First-principles data

Calculations on the etch step *Sr + *OH + HF(g) + HF(g) → *Sr-F + HF(g) + H2O(g) (HF turning OH into H2O, with a second HF as the proton's relay, with its F going to Sr) on hydroxylated tetragonal SrTiO3(001), SrO-ended, with 3.3 OH that bridge two Sr and 3.3 lattice OH per nm² (1.21 nm² cell) with r2SCAN+rVV10 (remark: not checked against measurements; a better way to the gas may need less; other bonds change too; the surface is metastable, as it has a lower form) yield a desorption energy of both gaseous products of 2.97 eV.